{"formula": "a-InGaZnO₄ (low density, 5.53 g/cc)", "case": "In atom (with a share of the trapped electrons; neighbours O at 2.06, 2.13, 2.29 and 2.40 Å; nearest metal In at 2.76 Å; 2.03 Å from the defect) at an O vacancy (charge 0; the missing O was bonded to 4 In; nearest metals In at 2.0 Å, In at 2.1 Å, In at 2.5 Å, In at 2.5 Å and Ga at 3.5 Å)", "xc": "LAK on r2SCAN geometries", "remark": "such values missed their lab check, which had only other elements; a learned potential made the glass; the sign means little, as η is near 1", "indium-115 quadrupolar coupling C_Q [MHz]": 269, "asymmetry parameter of the nuclear quadrupole interaction": 0.96}
{"formula": "amorphous multicomponent oxide with In, Ga and Zn cations in a mole ratio of 2:1:1", "case": "In atom (bonded to 5 O at 2.05 to 2.38 Å), melt-quench model no. 2, without defects", "xc": "r²SCAN", "remark": "such values missed their lab check, which had only other elements; a learned potential made the glass", "indium-115 quadrupolar coupling C_Q [MHz]": 148, "asymmetry parameter of the nuclear quadrupole interaction": 0.24}
{"formula": "amorphous multicomponent oxide with In, Ga and Zn cations in a mole ratio of 5:1:6", "case": "In atom (bonded to 5 O at 2.08 to 2.18 Å), melt-quench model no. 2, without defects", "xc": "r2SCAN with semicore states", "remark": "such values missed their lab check, which had only other elements; a learned potential made the glass", "indium-115 quadrupolar coupling C_Q [MHz]": 203}
{"formula": "amorphous multicomponent oxide with In, Ga and Zn cations in a mole ratio of 1:1:4", "case": "In atom (bonded to 6 O; 3.61 Å from the defect) at interstitial H (charge -1; as H on metal; nearest metals In at 1.8 Å, In at 2.0 Å, Zn at 3.0 Å, Zn at 3.0 Å and Zn at 3.2 Å)", "xc": "r²SCAN", "remark": "such values missed their lab check, which had only other elements; a learned potential made the glass; usually not the lowest form at this charge; includes a lasting rearrangement of the glass", "indium-115 quadrupolar coupling C_Q [MHz]": 263, "asymmetry parameter of the nuclear quadrupole interaction": 0.16}
{"formula": "amorphous In-Ga-Zn oxide (In:Ga:Zn = 4:1:1)", "case": "In atom (bonded to 6 O; to 5 O without the defect; 3.06 Å from the defect) at interstitial H (charge -1; as a hydroxyl; nearest metals In at 2.4 Å, Zn at 2.6 Å, In at 2.8 Å, In at 2.8 Å and In at 3.1 Å)", "xc": "LAK on r2SCAN geometries", "remark": "such values missed their lab check, which had only other elements; a learned potential made the glass; metals trap two of the electrons, and in HSE06 such forms are almost never as stable as charge +1; includes a lasting rearrangement of the glass", "indium-115 quadrupolar coupling C_Q [MHz]": 194}
{"formula": "amorphous multicomponent oxide with In, Ga and Zn cations in a mole ratio of 1:2:1", "case": "In atom (bonded to 5 O; to 6 O without the defect; 2.95 Å from the defect) at an O vacancy holding one H (charge +1; as H on metal; the missing O was bonded to 1 In, 1 Ga and 1 Zn; nearest metals Ga at 1.7 Å, Zn at 1.9 Å, In at 2.9 Å, Zn at 3.5 Å and Ga at 3.5 Å)", "xc": "LAK on r2SCAN geometries", "remark": "such values missed their lab check, which had only other elements; a learned potential made the glass; includes a lasting rearrangement of the glass", "indium-115 quadrupolar coupling C_Q [MHz]": 351}
{"formula": "amorphous multicomponent oxide with In, Ga and Zn cations in a mole ratio of 5:1:3", "case": "In atom (bonded to 6 O; 3.97 Å from the defect) at an O vacancy holding two H (charge +2; as one H on metal and a hydroxyl; the missing O was bonded to 2 In and 1 Zn; nearest metals In at 2.0 Å, In at 2.1 Å, Zn at 2.3 Å, In at 3.2 Å and Zn at 3.3 Å)", "xc": "r²SCAN", "remark": "such values missed their lab check, which had only other elements; a learned potential made the glass", "indium-115 quadrupolar coupling C_Q [MHz]": 118, "asymmetry parameter of the nuclear quadrupole interaction": 0.88}
{"formula": "amorphous multicomponent oxide with In, Ga and Zn cations in a mole ratio of 3:1:2", "case": "In atom (bonded to 6 O; 3.45 Å from the defect) at an O vacancy (charge +2; the missing O was bonded to 1 In, 1 Ga and 2 Zn; nearest metals Zn at 2.3 Å, In at 2.7 Å, Zn at 2.7 Å, Ga at 2.9 Å and Ga at 3.3 Å)", "xc": "HSE06 on r2SCAN geometries", "remark": "such values missed their lab check, which had only other elements; a learned potential made the glass", "indium-115 quadrupolar coupling C_Q [MHz]": -231}
{"formula": "amorphous In-Ga-Zn oxide (In:Ga:Zn = 2:3:1)", "case": "In atom (bonded to 6 O; to 5 O without the defect; 3.76 Å from the defect) at interstitial H (charge -1; as H on metal; nearest metals Ga at 1.5 Å, Ga at 1.9 Å, Ga at 3.1 Å, Ga at 3.6 Å and In at 3.8 Å)", "xc": "LAK on r2SCAN geometries", "remark": "such values missed their lab check, which had only other elements; a learned potential made the glass; usually not the lowest form at this charge; includes a lasting rearrangement of the glass", "indium-115 quadrupolar coupling C_Q [MHz]": -268}
{"formula": "amorphous In-Ga-O with In:Ga = 1:1", "case": "In atom (with a share of the trapped electrons; neighbours O at 2.09, 2.19, 2.29 and 2.38 Å; nearest metal In at 2.87 Å; 1.55 Å from the defect) at an O vacancy (charge 0; the missing O was bonded to 2 In and 1 Ga; nearest metals In at 1.6 Å, In at 1.8 Å, Ga at 2.2 Å, Ga at 3.6 Å and Ga at 3.7 Å)", "xc": "LAK on r2SCAN geometries", "remark": "such values missed their lab check, which had only other elements; a learned potential made the glass", "indium-115 quadrupolar coupling C_Q [MHz]": -279, "asymmetry parameter of the nuclear quadrupole interaction": 0.42}
{"formula": "amorphous multicomponent oxide with In, Ga and Zn cations in a mole ratio of 1:1:2", "case": "In atom (with a share of the trapped electrons; neighbours O at 2.12, 2.35 and 2.44 Å; nearest metal Zn at 2.85 Å; 2.89 Å from the defect) at interstitial H (charge -1; as a hydroxyl; nearest metals Zn at 2.3 Å, Zn at 2.5 Å, Zn at 2.6 Å, In at 2.9 Å and Zn at 2.9 Å)", "xc": "r²SCAN", "remark": "such values missed their lab check, which had only other elements; a learned potential made the glass; it may ionize in a larger cell; metals trap two of the electrons, and in HSE06 such forms are almost never as stable as charge +1; includes a lasting rearrangement of the glass", "indium-115 quadrupolar coupling C_Q [MHz]": -364, "asymmetry parameter of the nuclear quadrupole interaction": 0.20}
{"formula": "amorphous In-Ga-Zn oxide (In:Ga:Zn = 4:2:3)", "case": "In atom (with a share of the trapped electrons; neighbours O at 2.10, 2.16, 2.20 and 2.56 Å; nearest metal In at 2.83 Å; 5.02 Å from the defect) at interstitial H (charge -1; as a hydroxyl; nearest metals Ga at 2.4 Å, Zn at 2.6 Å, Zn at 2.8 Å, In at 2.9 Å and Ga at 3.0 Å)", "xc": "r²SCAN", "remark": "such values missed their lab check, which had only other elements; a learned potential made the glass; metals trap two of the electrons, and in HSE06 such forms are almost never as stable as charge +1", "indium-115 quadrupolar coupling C_Q [MHz]": -169, "asymmetry parameter of the nuclear quadrupole interaction": 0.69}
{"formula": "In₂O₃ (amorphous)", "case": "In atom (bonded to 5 O; 3.96 Å from the defect) (the higher in coupling of 2 such) at an O vacancy (charge 0; the missing O was bonded to 3 In; nearest metals In at 1.9 Å, In at 2.4 Å, In at 3.1 Å, In at 3.7 Å and In at 3.8 Å)", "xc": "LAK on r2SCAN geometries", "remark": "such values missed their lab check, which had only other elements; a learned potential made the glass; the structure isn't a minimum in HSE06; it may ionize in a larger cell; includes a lasting rearrangement of the glass", "indium-115 quadrupolar coupling C_Q [MHz]": 282}
{"formula": "amorphous In-Ga-Zn oxide (In:Ga:Zn = 2:1:2)", "case": "In atom (with a share of the trapped electrons; neighbours O at 2.04, 2.18 and 2.19 Å; nearest metal Zn at 2.56 Å; 1.87 Å from the defect) at an O vacancy (charge 0; the missing O was bonded to 2 In and 2 Zn; nearest metals Zn at 1.8 Å, In at 1.9 Å, Zn at 2.2 Å, In at 2.5 Å and In at 2.9 Å)", "xc": "HSE06 on r2SCAN geometries", "remark": "such values missed their lab check, which had only other elements; a learned potential made the glass; it may ionize in a larger cell", "indium-115 quadrupolar coupling C_Q [MHz]": -324, "asymmetry parameter of the nuclear quadrupole interaction": 0.53}
{"formula": "amorphous In-Ga-Zn oxide (In:Ga:Zn = 3:1:1)", "case": "In atom (bonded to 6 O; 3.80 Å from the defect) at interstitial H (charge -1; as a hydroxyl; nearest metals In at 2.7 Å, In at 2.8 Å, In at 2.9 Å, Ga at 2.9 Å and Zn at 3.1 Å)", "xc": "r²SCAN", "remark": "such values missed their lab check, which had only other elements; a learned potential made the glass; it may ionize in a larger cell; metals trap two of the electrons, and in HSE06 such forms are almost never as stable as charge +1; includes a lasting rearrangement of the glass", "indium-115 quadrupolar coupling C_Q [MHz]": 215, "asymmetry parameter of the nuclear quadrupole interaction": 0.18}
{"formula": "amorphous In-Zn-O with In:Zn = 1:2", "case": "In atom (bonded to 5 O; 2.23 Å from the defect) at an O vacancy (charge +2; the missing O was bonded to 2 In and 2 Zn; nearest metals In at 2.2 Å, Zn at 2.3 Å, Zn at 2.4 Å, In at 2.6 Å and Zn at 3.4 Å)", "xc": "r²SCAN", "remark": "such values missed their lab check, which had only other elements; a learned potential made the glass; includes a lasting rearrangement of the glass", "indium-115 quadrupolar coupling C_Q [MHz]": -186, "asymmetry parameter of the nuclear quadrupole interaction": 0.81}
{"formula": "amorphous multicomponent oxide with In, Ga and Zn cations in a mole ratio of 10:1:1", "case": "In atom (with a share of the trapped electrons; neighbours O at 2.08, 2.13, 2.20 and 2.24 Å; nearest metal Zn at 2.85 Å; 2.09 Å from the defect) at an O vacancy (charge 0; the missing O was bonded to 3 In; nearest metals In at 2.0 Å, In at 2.1 Å, In at 2.3 Å, In at 2.9 Å and Zn at 3.2 Å)", "xc": "HSE06 on r2SCAN geometries", "remark": "such values missed their lab check, which had only other elements; a learned potential made the glass; it may ionize in a larger cell", "indium-115 quadrupolar coupling C_Q [MHz]": -100, "asymmetry parameter of the nuclear quadrupole interaction": 0.46}
{"formula": "amorphous multicomponent oxide with In, Ga and Zn cations in a mole ratio of 2:1:3", "case": "In atom (bonded to 6 O at 2.10 to 2.61 Å), melt-quench model no. 1, without defects", "xc": "LAK on r2SCAN geometries", "remark": "such values missed their lab check, which had only other elements; a learned potential made the glass; the sign means little, as η is near 1", "indium-115 quadrupolar coupling C_Q [MHz]": -145}
{"formula": "amorphous In-Zn-O with In:Zn = 1:1", "case": "In atom (bonded to 5 O at 2.02 to 2.18 Å), melt-quench model no. 1, without defects", "xc": "HSE06 on r2SCAN geometries", "remark": "such values missed their lab check, which had only other elements; a learned potential made the glass", "indium-115 quadrupolar coupling C_Q [MHz]": 155}
{"formula": "amorphous In-Ga-Zn oxide (In:Ga:Zn = 2:2:1)", "case": "In atom (bonded to 6 O at 2.03 to 2.42 Å), defect-free, quenched sample 8", "xc": "LAK on r2SCAN geometries", "remark": "such values missed their lab check, which had only other elements; a learned potential made the glass", "indium-115 quadrupolar coupling C_Q [MHz]": -317}
{"formula": "amorphous In-Ga-O with In:Ga = 2:1", "case": "In atom (bonded to 5 O; 3.63 Å from the defect) at interstitial H (charge +1; as a hydroxyl; nearest metals Ga at 2.4 Å, In at 2.7 Å, Ga at 2.8 Å, Ga at 3.0 Å and In at 3.2 Å)", "xc": "HSE06 on r2SCAN geometries", "remark": "such values missed their lab check, which had only other elements; a learned potential made the glass", "indium-115 quadrupolar coupling C_Q [MHz]": 269}
{"formula": "amorphous In-Ga oxide (In:Ga = 3:1)", "case": "In atom (bonded to 5 O; 2.63 Å from the defect) at an O vacancy (charge +2; the missing O was bonded to 3 In; nearest metals In at 2.3 Å, In at 2.5 Å, In at 2.6 Å, In at 2.6 Å and Ga at 3.5 Å)", "xc": "LAK on r2SCAN geometries", "remark": "such values missed their lab check, which had only other elements; a learned potential made the glass", "indium-115 quadrupolar coupling C_Q [MHz]": 280}
{"formula": "amorphous multicomponent oxide with In, Ga and Zn cations in a mole ratio of 1:4:1", "case": "In atom (bonded to 4 O and 1 H; to 5 O without the defect; 1.90 Å from the defect) at an O vacancy holding one H (charge +1; as H on metal; the missing O was bonded to 1 In and 2 Ga; nearest metals Zn at 2.0 Å, In at 2.3 Å, Ga at 2.7 Å, Ga at 3.1 Å and Ga at 3.4 Å)", "xc": "r²SCAN", "remark": "such values missed their lab check, which had only other elements; a learned potential made the glass; includes a lasting rearrangement of the glass", "indium-115 quadrupolar coupling C_Q [MHz]": -96, "asymmetry parameter of the nuclear quadrupole interaction": 0.21}
{"formula": "amorphous In-Ga oxide (In:Ga = 1:5)", "case": "In atom (bonded to 5 O; 3.88 Å from the defect) at interstitial H (charge -1; as H on metal; nearest metals Ga at 1.6 Å, Ga at 2.0 Å, Ga at 2.4 Å, In at 3.1 Å and Ga at 3.2 Å)", "xc": "LAK on r2SCAN geometries", "remark": "such values missed their lab check, which had only other elements; a learned potential made the glass; usually not the lowest form at this charge", "indium-115 quadrupolar coupling C_Q [MHz]": 168}
{"formula": "amorphous In-Zn-O with In:Zn = 1:3", "case": "In atom (bonded to 5 O; 3.80 Å from the defect) at an O vacancy holding one H (charge -1; as H on metal; the missing O was bonded to 1 In and 3 Zn; nearest metals Zn at 1.5 Å, Zn at 2.0 Å, Zn at 2.1 Å, In at 2.1 Å and In at 3.5 Å)", "xc": "LAK on r2SCAN geometries", "remark": "such values missed their lab check, which had only other elements; a learned potential made the glass; it may ionize in a larger cell; metals trap two of the electrons, and in HSE06 such forms are almost never as stable as charge +1", "indium-115 quadrupolar coupling C_Q [MHz]": 227}